Computed values

Q: What does DFT (LDA) give for monoclinic AgAsNP in C2 (C2 order with 36% unlike pairs) (remark: doubtful: it includes the strain energy of another functional's geometry)?
A: The heat of formation is 0.05 eV/atom.

Q: What does DFT (LDA) give for triclinic C16H16N2Te4 in P-1 (remark: doubtful: it includes the strain energy of another functional's geometry)?
A: The heat of formation is 0.11 eV/atom.

Task: estimate the AM05 result for orthorhombic Cl5InMg in Immm (remark: doubtful: it includes the strain energy of another functional's geometry).
Answer: heat of formation -1.21 eV/atom

Q: What does DFT (PBEsol) give for monoclinic Ag2S3SnTeZn in Cm (Cm order with 50% unlike pairs)?
A: The heat of formation is -0.27 eV/atom.

Q: What does DFT (LDA) give for trigonal Cd3Pb2S6Sn in P3m1?
A: The heat of formation is -0.59 eV/atom.

Task: estimate the hybrid DFT (HSE06) result for orthorhombic CuIrZn6 in Pmm2.
Answer: heat of formation -0.18 eV/atom

Task: estimate the DFT (PBEsol) result for monoclinic C4Hf2TiW in C2/m.
Answer: heat of formation -0.77 eV/atom

Q: What does PBEsol+D3 give for monoclinic Cd3Mg3S4Se2 in C2/m?
A: The heat of formation is -1.12 eV/atom.

Task: estimate the DFT (PBEsol) result for rhombohedral O12PtRuSr8 in R-3.
Answer: heat of formation -2.40 eV/atom

Task: estimate the DFT (r2SCAN) result for tetragonal Al2CuIr2Ni in P4mm.
Answer: heat of formation -0.58 eV/atom

Q: What does MACE-MPA-0 (machine-learned potential) give for SrLi4Ge3 in P4/mmm?
A: The heat of formation is -0.31 eV/atom.

Q: What does TM give for Ta3WO6 in R3 (remark: doubtful: it includes the strain energy of another functional's geometry)?
A: The heat of formation is -1.94 eV/atom.

Task: estimate the DFT (r2SCAN) result for BaCaMg4As4 in Cmme.
Answer: heat of formation -1.01 eV/atom

Task: estimate the DFT (r2SCAN) result for cubic AuRu4Ta in F-43m.
Answer: heat of formation 0.22 eV/atom

Q: What does hybrid DFT (HSE06) give for orthorhombic AlCuW in Imma?
A: The heat of formation is -0.06 eV/atom.

Q: What does BEEF-vdW give for rhombohedral Pb9Si5Sn2 in R3m (remark: doubtful: it includes the strain energy of another functional's geometry)?
A: The heat of formation is 0.37 eV/atom.

Q: What does BEEF-vdW give for orthorhombic Mo5NiPtTi in Pmm2 (remark: doubtful: it includes the strain energy of another functional's geometry)?
A: The heat of formation is -0.10 eV/atom.

Task: estimate the r²SCAN+D3(BJ) result for trigonal PtS8Sn3 in P-3m1.
Answer: heat of formation -0.56 eV/atom

Q: What does hybrid DFT (HSE06) give for Li4Au3Sb in I4/mmm?
A: The heat of formation is -0.53 eV/atom.

Q: What does DFT (LDA) give for tetragonal CoCuLaP2 in I-4m2?
A: The heat of formation is -0.90 eV/atom.

Q: What does PET-OMat-S (machine-learned potential) give for hexagonal B2Pt3Yb in P6/mmm?
A: The heat of formation is -0.57 eV/atom.

Q: What does rMS-RPBEl give for triclinic Au2BaO3SeSn in P1 (remark: doubtful: it includes the strain energy of another functional's geometry)?
A: The heat of formation is -0.94 eV/atom.

Task: estimate the TM result for rhombohedral AsCdGa2O7P in R3 (remark: doubtful: it includes the strain energy of another functional's geometry).
Answer: heat of formation -1.57 eV/atom

Task: estimate the SCAN+rVV10 result for cubic Pt2Zn in Fd-3m.
Answer: heat of formation -0.04 eV/atom